DFT results

a free-standing (101) film of 6 cation layers cut from rutile (P42/mnm) TiO2, 2×1 cell, with 2 NH3 taken up on each face per 50 Å² cell
functional: PBEsol on r2SCAN+rVV10 geometries
remark: not checked against measurements; these methods wrongly put other TiO2 phases below rutile
E − E(bulk P42/mnm rutile + free NH3) at 0 K: 79.7 meV per cation